First-principles data

LDA gives polar orthorhombic (Pca21) ZrO2 with Y on 6.25% of the cation sites and compensating vacancies on 1.56% of the O sites ((111) film at +1% biaxial strain, one quasi-random Zr30Y2O63 cell, uniform polarization reversal through the tetragonal structure) (remark: not checked against measurements) an activation barrier for ferroelectric switching of 25.0 meV per formula unit, an energy offset of the reversed-polarization state from the starting state, without dopant migration of 11.7 meV per formula unit and a c-axis spontaneous polarization, half the polarization change on switching of 48.1 μC cm⁻².

HSE06 on r2SCAN+rVV10 geometries gives Y-substituted wurtzite Zn0.67Mg0.33O (cation-site fraction 8.33%) with compensating cation vacancies (cation-site fraction 4.17%) (no applied stress, one quasirandom Zn26Mg16Y4O48 supercell, single-domain homogeneous reversal by way of the h-BN-type structure) (remark: not checked against measurements; includes an atom's hop to another site) an activation barrier for ferroelectric switching of 60.9 meV per formula unit.

r²SCAN gives polar orthorhombic (Pca21) ZrO2 with Nb on 3.12% of the cation sites and N on 1.56% of the anion sites (stress-free, one quasi-random Zr31NbO63N cell, lowest unconstrained path found for polarization reversal in 32 formula units) (remark: not checked against measurements; its saddle is one of uniform reversal) an activation barrier for ferroelectric switching of 37.5 meV per formula unit.

r2SCAN+rVV10 gives Hf0.25Zr0.75O2 (Pca2₁) doped with Ge at 6.25% of the cation sublattice (zero stress, single Zr23Hf7Ge2O64 SQS cell, homogeneous polarization switching with polar and spacer layers interchanged) (remark: not checked against measurements; the band's highest image may be no saddle; another path to the same state is lower) an activation barrier for ferroelectric switching of 57.5 meV per formula unit.

HSE06 on r2SCAN+rVV10 geometries gives Ba-doped polar orthorhombic HfO2 (Pca2₁) with Ba on 3.12% of cation sites and charge-compensating vacancies on 1.56% of O sites ((111)-oriented film at -2% epitaxial strain, biaxial, one Hf31BaO63 special quasirandom structure, uniform switching through the Pbcm phase, oxygen ions passing through the cation planes) (remark: not checked against measurements) an activation barrier for ferroelectric switching of 159.1 meV per formula unit.

r2SCAN+rVV10 predicts that wurtzite AlN co-doped with Ca (25% of cation sites) and Si (25% of cation sites) (no applied stress, one quasirandom Al24Ca12Si12N48 supercell, single-domain homogeneous reversal by way of the h-BN-type structure) (remark: not checked against measurements) has an activation barrier for ferroelectric switching of 320.8 meV per formula unit, an energy offset of the reversed-polarization state from the starting state, without dopant migration of 10.8 meV per formula unit and a c-axis spontaneous polarization, half the polarization change on switching of 120.2 μC cm⁻².

LDA gives polar orthorhombic (Pca21) Hf0.5Zr0.5O2 with Sc on 12.5% of the cation sites and compensating vacancies on 3.12% of the O sites (stress-free, one quasi-random Hf14Zr14Sc4O62 cell, uniform polarization reversal with oxygen crossing the cation planes, through Pbcm) (remark: not checked against measurements) an activation barrier for ferroelectric switching of 179.7 meV per formula unit, an energy offset of the reversed-polarization state from the starting state, without dopant migration of 17.3 meV per formula unit and a c-axis spontaneous polarization, half the polarization change on switching of 76.0 μC cm⁻².

r2SCAN+rVV10 gives HfO2, polar orthorhombic Pca21 structure, O sublattice 3.12% vacant with no charge compensation ((111) film at -2% biaxial strain, Hf32O62 cell, lowest unconstrained path found for polarization reversal in 32 formula units) (remark: not checked against measurements; a path that begins at a vacancy wasn't tried) an activation barrier for ferroelectric switching of 28.5 meV per formula unit.

r²SCAN gives Ca-doped polar orthorhombic HfO2 (Pca2₁) with Ca on 3.12% of cation sites and charge-compensating vacancies on 1.56% of O sites ((111) film, biaxial strain ε = -1%, one Hf31CaO63 quasirandom cell, lowest-lying unconstrained +P to −P path found, 32 f.u.) (remark: not checked against measurements) an activation barrier for ferroelectric switching of 40.1 meV per formula unit.

GGA-PBEsol predicts that polar orthorhombic (Pca21) ZrO2 with Ge on 6.25% of the cation sites ((001) film at +1% biaxial strain, one quasi-random Zr30Ge2O64 cell, lowest unconstrained path found for polarization reversal in 32 formula units) (remark: not checked against measurements) has an activation barrier for ferroelectric switching of 8.1 meV per formula unit.

r2SCAN+rVV10 gives Pca2_1 ZrO2:Ca with 3.12% Ca on the cation sublattice and 1.56% compensating plus 1.56% uncompensated V_O on the O sublattice (zero external stress, single Zr31CaO62 SQS cell, lowest-lying free (unconstrained) switching path found, 32-f.u. cell) (remark: not checked against measurements; a path that begins at a vacancy wasn't tried) an activation barrier for ferroelectric switching of 30.6 meV per formula unit.

GGA-PBEsol predicts that wurtzite GaN containing 33.3 at.% scandium relative to total cations ((0001) epitaxial film, biaxial strain of +2%, alloy modelled by one Ga32Sc16N48 SQS, spatially uniform P reversal passing through hexagonal BN-like layers) (remark: not checked against measurements) has an activation barrier for ferroelectric switching of 200.3 meV per formula unit and an energy offset of the reversed-polarization state from the starting state, without dopant migration of 0.6 meV per formula unit.